We ran r2SCAN ΔSCF on r2SCAN+rVV10 geometries on a surface O atom (bonded to Si, and to Ru of the adsorbate; accepting an H bond from O; 0.5 Å below the adsorbate-free surface's top heavy atom) beside the adsorbed product of the step O-Ru(C5H5)* + O3 → O-Ru(C5H5O3)* (earlier: RuCp2 binds at O-H and loses Cp as CpH) on α-cristobalite SiO₂(101) surface with 4.9 single silanol groups per nm² (adsorbed at an areal density of 0.61/nm²) (remark: its lab check passed, but had no case like this; the product may have lower forms) and found that its O 1s core-level binding energy (CLBE, from the surface's pre-adsorption vacuum level, aligned to one measured peak) is 536.16 eV, its ΔBE(O 1s) vs. the substrate peak is -1.82 eV, its initial-state O 1s chemical shift referenced to the substrate signal is -0.84 eV and its final-state contribution to the O 1s core-level shift relative to the substrate peak is -0.98 eV.
We ran r2SCAN ΔSCF on r2SCAN+rVV10 geometries on a surface O atom (bonded to 2 Hf, and to Sn of the adsorbate; 0.6 Å below the adsorbate-free surface's top heavy atom) beside the adsorbed product of the step O-H* + O-Sn(NMe2)3* → (O)2Sn(NMe2)2* + HNMe2 (earlier: Sn(NMe2)4 binds at O-H and loses NMe2 as HNMe2) on hydroxylated monoclinic HfO₂(-111) surface (2.3 terminal OH/nm², 2.3 bridging OH/nm²) (adsorbed at an areal density of 0.76/nm²) (remark: its lab check passed, but had no case like this; the product may have lower forms) and found that its O 1s core-level binding energy (CLBE, from the surface's pre-adsorption vacuum level, aligned to one measured peak) is 535.57 eV, its ΔBE(O 1s) vs. the substrate peak is 0.37 eV, its initial-state O 1s chemical shift referenced to the substrate signal is 0.36 eV and its final-state contribution to the O 1s core-level shift relative to the substrate peak is 0.01 eV.
We ran r2SCAN ΔSCF on r2SCAN+rVV10 geometries on a surface O atom (bonded to 4 La; 3.4 Å below the adsorbate-free surface's top heavy atom) beside reacted SiCl4 (split into Cl3Si (on O) and Cl (on La)) on hydroxylated hexagonal La2O3(0001), with 10.0 OH per nm² (coverage 0.83 per nm²) (remark: its lab check passed, but had no case like this; one of several forms of this termination; the surface is metastable, as it has a lower form; other products may be lower; a little less sure, as it converged slowly) and found that its O 1s core-level binding energy (CLBE, from the surface's pre-adsorption vacuum level, aligned to one measured peak) is 531.61 eV.
We ran r2SCAN ΔSCF on r2SCAN+rVV10 geometries on a surface O atom (bonded to 2 H and Al; donating an H bond to F, donating an H bond to O; 0.1 Å above the adsorbate-free surface's top heavy atom) beside reacted HF (split into F (on Al) and H (on O)) on hydroxylated α-Al2O3(1-102), with 4.1 terminal OH and 4.1 bridging OH per nm² (coverage 0.82 per nm²) (remark: its lab check passed, but had no case like this; other products may be lower) and found that its O 1s core-level binding energy (CLBE, from the surface's pre-adsorption vacuum level, aligned to one measured peak) is 538.46 eV, its ΔBE(O 1s) vs. the substrate peak is 2.64 eV, its initial-state O 1s chemical shift referenced to the substrate signal is 1.43 eV and its final-state contribution to the O 1s core-level shift relative to the substrate peak is 1.21 eV.